DFT results

* Mn23C6 (manganese carbide) (space group Fm-3m): PBEsol+DMFT largest persistent d-electron local moment in the paramagnet 1.098 Bohr magnetons, largest instantaneous d-shell moment m_inst 2.300 Bohr magnetons
* CoPdPt2Se6 (cobalt palladium platinum selenide) (space group R-3): PBEsol+DMFT largest persistent d-electron local moment in the paramagnet 0.159 Bohr magnetons, largest instantaneous d-shell moment m_inst 1.363 Bohr magnetons, mass enhancement m*/m 1.152
* beta-aluminium titanate: PBEsol+DMFT largest persistent d-electron local moment in the paramagnet 0.021 Bohr magnetons, largest instantaneous d-shell moment m_inst 1.173 Bohr magnetons
* MgMnHfSe4 (magnesium manganese hafnium selenide) (space group Imma), point defect Ag_Mn, on 1 of 4 sublattice sites: PBEsol+DMFT largest persistent d-electron local moment in the paramagnet 4.765 Bohr magnetons, largest instantaneous d-shell moment m_inst 4.790 Bohr magnetons
* Hf2CrN3 (hafnium chromium nitride) (space group Immm), (010) facet, film thickness 8.9 Å: PBEsol+DMFT largest persistent d-electron local moment in the paramagnet 3.731 Bohr magnetons, largest instantaneous d-shell moment m_inst 3.843 Bohr magnetons
* Ti2VIr2CoAl2 (space group P-4m2): PBEsol+DMFT largest persistent d-electron local moment in the paramagnet 2.392 Bohr magnetons, largest instantaneous d-shell moment m_inst 2.798 Bohr magnetons
* iron dinitride (FeN2) (space group Pnnm): PBEsol+DMFT largest persistent d-electron local moment in the paramagnet 0.811 Bohr magnetons, largest instantaneous d-shell moment m_inst 1.770 Bohr magnetons
* Heusler-type trimanganese silicide, point defect Cd_Mn (next to 4 Mn and 4 Si), on 1 of 24 sublattice sites: PBEsol+DMFT largest persistent d-electron local moment in the paramagnet 2.295 Bohr magnetons, largest instantaneous d-shell moment m_inst 2.744 Bohr magnetons
* RbFeS2O8 (space group P-3), point defect S_i[0], calculated in a cell of 36 atoms: PBEsol+DMFT (remark: not the ground state) largest persistent d-electron local moment in the paramagnet 4.734 Bohr magnetons, largest instantaneous d-shell moment m_inst 4.759 Bohr magnetons
* MnAuSe4 (manganese gold selenide) (space group P2/m), point defect Cd_Mn, 25% Cd doping: PBEsol+DMFT largest persistent d-electron local moment in the paramagnet 2.740 Bohr magnetons, largest instantaneous d-shell moment m_inst 3.064 Bohr magnetons
* 1T-vanadium diselenide (space group P-3m1), point defect Pb_V, 11.1% Pb doping: PBEsol+DMFT largest persistent d-electron local moment in the paramagnet 0.702 Bohr magnetons, largest instantaneous d-shell moment m_inst 2.021 Bohr magnetons
* WTiO4 (tungsten titanium oxide) (space group P21): PBEsol+DMFT largest persistent d-electron local moment in the paramagnet 0.004 Bohr magnetons, largest instantaneous d-shell moment m_inst 1.155 Bohr magnetons